Calculated properties

compound	symmetry	system	method	remark	result
CuLaPdZn	R3m, #160	-	r²SCAN+SOC	-	electronic DOS in a window of about ±0.4 eV centered on the Fermi energy 0.571 states/eV per atom
Rb2Tl3AgO2S	Pmm2	-	LAK	doubtful: it includes the strain energy of another functional's geometry	E_form -0.73 eV atom⁻¹
La4In2O	I4/mmm	(100) surface, 4.9 Å film	HSE03	-	computed energy band gap 0.00 eV
AlCl5Y4(010) slab	C2/m, #12	thickness t = 3.7 Å	AM05	-	ionization potential (IP) 2.73 eV
P2Pd5Sr2	P4/mmm, #123	substitutional Ca impurity at the Sr site (Ca_Sr) (16-fold site), 1 of 8 replaced	HSE06	-	substitution energy E_sub -0.25 eV
C2InSiTi4(11-20) slab	P-6m2, #187	thickness t = 7.7 Å	r2SCAN	-	electronic DOS in a window of about ±0.2 eV centered on the Fermi energy 0.520 states/eV per atom
Cu2RuSc4Zn	R-3m, #166	neutral missing Sc atom (V_Sc) (next to 4 Cu, 3 Ru, 6 Sc and 1 Zn), simulation box of 32 atoms	r2SCAN	-	electronic DOS in a window of about ±0.4 eV centered on the Fermi energy 0.628 states/eV per atom
ordered In0.875Ga0.125Se0.625S0.375	P3m1, #156	substitutional P impurity at the S site (P_S) (site 3 of 3), 1 of 12 replaced	r²SCAN+D3(BJ)	-	net magnetic moment of the simulation cell (spin only) 1 Bohr magnetons; highest spin moment of any atom 0.286 Bohr magnetons